DFT results

We ran binary-encounter-Bethe (BEB) theory on Hartree-Fock orbitals with an ωB97M-V threshold on gaseous C5F10O (name: perfluoro(3-methyl-2-butanone)) and found that its maximum total EI cross section is 16.3 Å².
We ran binary-encounter-Bethe (BEB) theory on Hartree-Fock orbitals with an ωB97M-V threshold on gaseous SnCl3(OiPr) (name: trichloro(isopropoxo)tin) (remark: not checked against measurements) and found that its maximum total EI cross section is 20.7 Å² and its electron energy E_max at peak ionization cross section is 76 eV.
When gaseous SiH3(tBu) (name: (tert-butyl)silane) is calculated with binary-encounter-Bethe (BEB) theory on Hartree-Fock orbitals with an ωB97M-V threshold (remark: not checked against measurements), the maximum total EI cross section is 14.8 Å² and the electron energy E_max at peak ionization cross section is 72 eV.
When gaseous Ge(tBu)Cl3 (name: (tert-butyl)trichlorogermane) is calculated with binary-encounter-Bethe (BEB) theory on Hartree-Fock orbitals with an ωB97M-V threshold (remark: not checked against measurements), the maximum total EI cross section is 21.7 Å² and the electron energy E_max at peak ionization cross section is 73 eV.
We ran binary-encounter-Bethe (BEB) theory on Hartree-Fock orbitals with an ωB97M-V threshold on gaseous AlMeCl2 (name: dichloro(methyl)aluminium) (remark: not checked against measurements) and found that its maximum total EI cross section is 11.6 Å² and its electron energy E_max at peak ionization cross section is 69 eV.
We ran binary-encounter-Bethe (BEB) theory on Hartree-Fock orbitals with an ωB97M-V threshold on gaseous Sb(OEt) (name: ethoxoantimony) (remark: not checked against measurements) and found that its maximum total EI cross section is 11.3 Å² and its electron energy E_max at peak ionization cross section is 69 eV.
When gaseous SiF(OMe)2 (name: fluorodimethoxosilicon) is calculated with binary-encounter-Bethe (BEB) theory on Hartree-Fock orbitals with an ωB97M-V threshold (remark: not checked against measurements), the maximum total EI cross section is 11.5 Å² and the electron energy E_max at peak ionization cross section is 90 eV.
When gaseous GaO(OH) (name: hydroxooxogallium) is calculated with binary-encounter-Bethe (BEB) theory on Hartree-Fock orbitals with an ωB97M-V threshold (remark: not checked against measurements), the maximum total EI cross section is 6.39 Å² and the electron energy E_max at peak ionization cross section is 91 eV.
We ran binary-encounter-Bethe (BEB) theory on Hartree-Fock orbitals with an ωB97M-V threshold on gaseous Co(MeCp)(CO)2 (name: dicarbonyl(methylcyclopentadienyl)cobalt) (remark: not checked against measurements; its ionization threshold is unsure; Hartree-Fock's electronic state may differ from DFT's) and found that its maximum total EI cross section is 20.4 Å² and its electron energy E_max at peak ionization cross section is 90 eV.
When gaseous Hdmae (name: 2-dimethylaminoethanol) is calculated with binary-encounter-Bethe (BEB) theory on Hartree-Fock orbitals with an ωB97M-V threshold, the maximum total EI cross section is 14.2 Å².
When gaseous SiMe3(OiPr) (name: isopropoxytrimethylsilane) is calculated with binary-encounter-Bethe (BEB) theory on Hartree-Fock orbitals with an ωB97M-V threshold (remark: not checked against measurements), the maximum total EI cross section is 20.8 Å² and the electron energy E_max at peak ionization cross section is 76 eV.
When gaseous HfF(OH)3 (name: fluorotrihydroxohafnium) is calculated with binary-encounter-Bethe (BEB) theory on Hartree-Fock orbitals with an ωB97M-V threshold (remark: not checked against measurements; Hartree-Fock's electronic state may differ from DFT's), the maximum total EI cross section is 9.69 Å² and the electron energy E_max at peak ionization cross section is 100 eV.